First-principles data

* KCaVO₄ (space group P-1), ISPIN = 1: HSE06 calculated smallest valence-to-conduction band separation at the same k-point 5.70 eV, mass per unit volume 2.72 g cm⁻³
* LuAuGe (space group F-43m): HSE06 calculated smallest valence-to-conduction band separation at the same k-point 0.27 eV
* HgCdZn₂S₄ (space group I-42m): HSE06 calculated smallest valence-to-conduction band separation at the same k-point 2.03 eV
* Sr3LuBi3 (space group P213): HSE06 calculated smallest valence-to-conduction band separation at the same k-point 0.96 eV